DFT results

formula, case, method, remark, d_min(Si–Co) [Å], longest Si–Co bond length [Å], silicon–silicon bond length [Å], distance from surface Si to the bonded Mo atom of the adsorbate [Å]
Si-terminated bare CoSi2(111) surface (outermost trilayer Si-Co-Si), "surface Si atom (bonded to 3 Co and Si, and to Mo of the adsorbate; level with the adsorbate-free surface's top heavy atom; one of 2 alike) beside reacted Mo(CO)6 (split into C5MoO5 (on Co and Si) and CO (on Co)), adsorption density 0.91 nm⁻²", r²SCAN+rVV10, other products may be lower, 2.25, 2.29, 2.60, 2.96